Simulation summary

amorphous SiO2 with 1.4 free OH per nm², etch step (*O)3SiF + HF(g) + H2O(g) → (*O)2SiF2 + *OH + H2O(g) (HF breaking the Si-O back bond, with H2O as the proton's relay), at the Si that starts bonded to F at 1.58, O at 1.62, O at 1.64 and O at 1.66 Å, whose 1.66 Å bond breaks, 1.45 nm² cell / HSE06-D3(BJ)//r²SCAN+rVV10 (remark: one patch of a glass that a learned potential made; one site of one small amorphous model; other bonds change too; the surface is metastable, as it has a lower form) / calculated gap of the thin slab with its surface states (after the step, with any gaseous product gone) 6.85 eV / highest occupied level of the slab (after the step, with any gaseous product gone, relative to vacuum) -8.62 eV / lowest unoccupied level of the slab (after the step, with any gaseous product gone, relative to vacuum) -1.77 eV
β-Si3N4(0001) with a mixed termination of 6.0 NH and 6.0 Cl per nm², etch step (*N)2(*NH)SiCl + HF(g) + NH3(g) → (*N)2(*NH)SiF + HCl(g) + NH3(g) (HF replacing Cl, with NH3 as the proton's relay), simulation cell of 1.50 nm² / HSE06-D3(BJ)//r²SCAN+rVV10 (remark: one edge is a state of the slab's back) / calculated gap of the thin slab with its surface states (before the step) 4.97 eV / highest occupied level of the slab (before the step, relative to vacuum) -7.06 eV / lowest unoccupied level of the slab (before the step, relative to vacuum) -2.09 eV / calculated gap of the thin slab with its surface states (after the step, with any gaseous product gone) 4.97 eV / highest occupied level of the slab (after the step, with any gaseous product gone, relative to vacuum) -7.06 eV / lowest unoccupied level of the slab (after the step, with any gaseous product gone, relative to vacuum) -2.09 eV
hydrogen-passivated Si(100)-2×1 surface with one hydrogen atom on each dimer atom, etch step H(g) → H (on the site's neighbour Si), with none of the surface's bonds parted (the first reaction of H• near the Si-Si back bond of (*O)(*Si)(*SiH)SiH; O inserted in one of its back bonds), simulation cell of 1.18 nm² / r²SCAN+rVV10 (remark: its k-points omit Γ, so the gap may be too wide) / calculated gap of the thin slab with its surface states (before the step) 1.86 eV / calculated gap of the thin slab with its surface states (with the products adsorbed) 0.55 eV